DFT results

| compound | symmetry | method | total magnetic moment per atom [μB per atom] |
|---|---|---|---|
| LiEuHfWO6 | F-43m | GGA-PBEsol | 0.69 |
| Ni₅Co₃B₄ | No. 38 | SCAN | 0.41 |
| Fe3CoNi2 | P3m1 | GGA-PBEsol | 1.41 |
| SbTiO₃ | No. 99 | PBE+rVV10L+U | 0.18 |